Simulation summary

When an In atom (with a share of the trapped electrons; neighbours O at 2.11, 2.17, 2.28, 2.40 and 2.44 Å; nearest metal Zn at 2.81 Å; 2.78 Å from the defect) at interstitial H (charge -1; as a hydroxyl; nearest metals Ga at 2.3 Å, Zn at 2.5 Å, In at 2.7 Å, In at 2.8 Å and Zn at 2.8 Å) in non-crystalline In–Ga–Zn oxide with [In]:[Ga]:[Zn] = 2:1:1 is calculated with r2SCAN (remark: such values missed their lab check, which had only other elements; a learned potential made the glass; it may ionize in a larger cell; metals trap two of the electrons, and in HSE06 such forms are almost never as stable as charge +1; includes a lasting rearrangement of the glass), the ¹¹⁵In quadrupolar coupling constant C_Q is -260 MHz and the electric field gradient asymmetry parameter is 0.45. We ran transition-state theory on r²SCAN+rVV10 on Mo(CO)6 adsorbed on a full inhibitor layer of butylphosphonic acid (bound by BuPO3H2 + OH* → PC4H10O3* + H2O; 5.4 per nm²) on a-Al2O3 (7.2 OH/nm²) (1.11 nm² cell, gas at 10 Pa) (remark: not checked against measurements; one patch of a glass that a learned potential made; the reference layer relaxed to a lower form; the slab has a lower form; with estimated vibrations) and found that its log10 of the equilibrium fractional coverage by the intact molecule at 250 °C, ignoring reactions is -8.8. We ran LAK on r²SCAN geometries on a Ga atom (bonded to 5 O; to 4 O without the defect; 2.77 Å from the defect) at interstitial H (charge -1; as a hydroxyl; nearest metals Ga at 2.2 Å, In at 2.5 Å, Zn at 2.6 Å, Ga at 2.7 Å and Ga at 2.8 Å) in InGaZnO4 quenched into the amorphous state at 3 K ps⁻¹ (remark: such values missed their lab check; a learned potential made the glass; it may ionize in a larger cell; metals trap two of the electrons, and in HSE06 such forms are almost never as stable as charge +1; includes a lasting rearrangement of the glass; the sign means little, as η is near 1) and found that its nuclear quadrupole coupling constant C_Q of ⁷¹Ga is 21.6 MHz. We ran PBEsol on a single Ru adatom on a coherently strained Ta bilayer on a substrate of W(110) (remark: the same calculation in r2SCAN+rVV10 missed its lab check on metal adatoms; the added element's arrangement is assumed) and found that its adatom adsorption energy E_ads (gas-phase atom as zero, negative if bound) is -7.440 eV.